Computed values

Within r²SCAN, the (1 1 0) Sc4HfRu surface (P4/mmm, no. 123) (6.8-Å-thick slab) is found to have a surface energy of 1.52 J/m².
P substituting for Te (7-fold site) in Sc7Si2Te2 (Imm2) (1 in 6) was studied in r2SCAN+rVV10, where its density of states within about 0.4 eV of the Fermi level equals 0.874 states/eV per atom.
As incorporated on the Sn sublattice (As_Sn) in NiAuSnSb (P3m1, no. 156) (1 out of 9) was studied in GGA-PBEsol, where its density of states within about 0.4 eV of the Fermi level equals 0.449 states/eV per atom.
WTiSi2C4 (P3m1) was studied in GGA-PBEsol, where its lowest optical phonon at the zone centre (negative if imaginary) equals 57.53 cm⁻¹.